Formula; System; Method; Remark; Result
interstitial H near the interface of amorphous La2O3 on amorphous SiO2; 5.5 Å into the amorphous La2O3 from interface 1, bonded to 1 La + 1 O at charge +2, bonded to 4 La at charge -1; TASK; "one site in one model; a metastable level in HSE06; the H stays a proton, with its electrons on the stack's own atoms; not converged with the cell's size; its depth differs with its charge; the same calculation in HSE06 missed its lab check"; thermodynamic charge-state transition energy (0/-1) measured from the valence band top of amorphous La2O3 1.26 eV
oxygen vacancy near the a-La2O3/a-HfO2 interface; site in the amorphous HfO2 film, 5.4 Å off interface 1, CN = 3 (Hf); HSE06; "one site in one model; the glass itself may hold the carrier; not converged with the cell's size; a lower structure may be missing; this method missed its lab check"; "thermodynamic charge-state transition energy (+2/0) measured from the valence band top of amorphous La2O3 3.86 eV; trap depth below the conduction band of amorphous La2O3, +2/0 transition 0.86 eV; thermodynamic charge-state transition energy (+2/0) measured from the valence band top of amorphous HfO2 4.54 eV; trap depth below the conduction band of amorphous HfO2, +2/0 transition 1.02 eV"